Simulation summary

an O vacancy near the interface of SiO2 on GaN(1-100), 4.3 Å into the amorphous SiO2 from interface 2, at a site bonded to 2 Si by TASK (remark: one site in one model; a metastable level in HSE06; not converged with the cell's size; the same calculation in HSE06 missed its lab check) => energy of the +2/+1 transition level relative to the valence-band edge of GaN 2.25 eV
oxygen vacancy near the interface of (0001)-oriented GaN with Al2O3, interface 1: amorphous Al2O3 on the (0001) Ga-terminated face of GaN, site 0.8 Å into the Al2O3, bonded to 2 Al + 1 Ga by TASK (remark: one site in one model; a lower structure may be missing; the same calculation in HSE06 missed its lab check) => energy of the +2/0 transition level relative to the valence-band edge of GaN 1.64 eV